First-principles data

crystal, symmetry, system, method, remark, result
PtNi3Al4, P4/mmm, uniaxially strained by -4.5% along [110], DFT (PBE), -, "near-Fermi-level density of states (DOS, window half-width ≈ 0.2 eV) 0.428 states/eV per atom"
Ti2Ga, P63/mmc, "+2% uniaxial strain along [11-20], other dimensions held", DFT (PBE), -, "near-Fermi-level density of states (DOS, window half-width ≈ 0.2 eV) 1.241 states/eV per atom; strain energy per atom 4.063 meV atom⁻¹; uniaxial stress (+ tensile, − compressive) 4.042 GPa"
TeMoO6, P4/mmm, external pressure of 3 GPa, DFT (PBEsol), "doubtful: the average over energy may be far from the value at the Fermi level itself, and can even change the other way", "near-Fermi-level density of states (DOS, window half-width ≈ 0.2 eV) 0.113 states/eV per atom"
TaSi3C2Ge2, Pm, -0.8% uniaxial strain along [100], DFT (PBE), -, "near-Fermi-level density of states (DOS, window half-width ≈ 0.2 eV) 0.175 states/eV per atom"
CdB2CGe, Ima2, at 9 GPa, TPSS, -, "near-Fermi-level density of states (DOS, window half-width ≈ 0.2 eV) 0.213 states/eV per atom"
TaMo3N4, P2/m, -, rSCAN, -, "near-Fermi-level density of states (DOS, window half-width ≈ 0.2 eV) 0.463 states/eV per atom"
ordered Sb0.5P1.5Ga, I-4m2, -, DFT (PBEsol), -, "near-Fermi-level density of states (DOS, window half-width ≈ 0.2 eV) 0.432 states/eV per atom"
Cr2FeRuN, P4/mmm, "+2% biaxial strain in the (110) plane, other dimensions held", DFT (PBEsol), -, "near-Fermi-level density of states (DOS, window half-width ≈ 0.2 eV) 1.256 states/eV per atom; strain energy per atom 18.54 meV atom⁻¹; half-trace of the in-plane stress tensor (compression negative) 13.53 GPa"
Fe2AsCl, -, two-dimensional structure, DFT (PBEsol), -, "near-Fermi-level density of states (DOS, window half-width ≈ 0.2 eV) 0.469 states/eV per atom; spin polarisation near the Fermi level 38.69 %; largest single-site spin moment (m_max) 2.318 μB"
ordered In0.5Al0.5, Cmmm, -, PBE+SOC, -, "near-Fermi-level density of states (DOS, window half-width ≈ 0.2 eV) 0.465 states/eV per atom; mean carrier speed at the Fermi energy 14.50 10⁵ m/s"
TiMoSe2Te2, P-6m2, under biaxial strain of -1.6% in the (0001) plane, PBE+D3(BJ), -, "near-Fermi-level density of states (DOS, window half-width ≈ 0.2 eV) 0.629 states/eV per atom; strain energy per atom 5.152 meV atom⁻¹; half-trace of the in-plane stress tensor (compression negative) -1.810 GPa"
TiBi2FeO6, C2/m, -, LDA+U, -, "near-Fermi-level density of states (DOS, window half-width ≈ 0.2 eV) 0.320 states/eV per atom; spin polarisation near the Fermi level -40.41 %"
WVN2, P6_3/mmc, uniaxially strained by +3.6% along [11-20], PW91, -, "near-Fermi-level density of states (DOS, window half-width ≈ 0.2 eV) 0.298 states/eV per atom"
SnSeTe, P3m1, uniaxially strained by -1.5% along [1-100], PBE+D3(BJ), -, "near-Fermi-level density of states (DOS, window half-width ≈ 0.2 eV) 0.505 states/eV per atom; mean carrier speed at the Fermi energy 6.741 10⁵ m/s; strain energy per atom 0.892 meV atom⁻¹; uniaxial stress (+ tensile, − compressive) -0.677 GPa"
Zr2Nb3N5, R-3m, at 4.5 GPa, DFT (PBE), doubtful, "near-Fermi-level density of states (DOS, window half-width ≈ 0.2 eV) 0.458 states/eV per atom"
GeSb, Fm-3m, using the SnSb cell parameters, DFT (PBE), -, "near-Fermi-level density of states (DOS, window half-width ≈ 0.2 eV) 0.701 states/eV per atom; mean carrier speed at the Fermi energy 12.13 10⁵ m/s; polycrystalline shear modulus in the Voigt-Reuss-Hill approximation 17.49 GPa; Young's modulus E in the Hill approximation 41.20 GPa; c11 56.37 GPa; c12 3.78 GPa"